Calculated properties

formula  case  functional  remark  result
hydroxylated (101) surface of α-cristobalite SiO2, 4.9 OH nm⁻², all single silanols  reaction O-WF5* + H2O + H2O → O-WF4(OH)* + HF + H2O (co-reactant's ligand exchange; following O-H* + WF6 → O-WF5* + HF; the grafted W is bonded to one O of the surface), surface supercell of 1.63 nm²  r2SCAN+rVV10  this method missed its lab check on barriers  ΔE‡ (from the adsorbed state) 0.82 eV; TS energy vs. separated reactants -0.59 eV; reverse activation energy from the adsorbed products 0.78 eV; energetic span of the reaction path, desorption included (largest rise from any state to a later one) 1.48 eV
silicon (100)-(2×1) whose dimers each hold one OH and one hydrogen, with all OH on the same side of the row  etch step (*Si)2(*SiH)Si(OH) + HF(g) + H2O(g) → (*Si)(*SiH)SiF(OH) + *SiH + H2O(g) (HF breaking the Si-Si back bond, with H2O as the proton's relay), cell area 1.18 nm²  rev-vdW-DF2//r2SCAN+rVV10  r2SCAN+rVV10 missed its lab check on barriers; a higher saddle may lie on the way  barrier height measured from the adsorbed state 1.85 eV; E_TS relative to the separated reactants 0.46 eV; reverse activation energy from the adsorbed products 1.82 eV